Calculated properties

With PET-MAD-S 1.6 (machine-learned potential), we obtain for Ti6VW3Si6 (#149) a S-wave velocity of the polycrystalline material of 3.760 km s⁻¹ and a Debye temperature (elastic) of 505.2 K.
Calculations on the (11-20) facet of PdNiSi4 (#166) (7.9 Å slab) with MACE-MPA-0 (machine-learned potential) yield a surface energy γ of 1.07 J/m^2.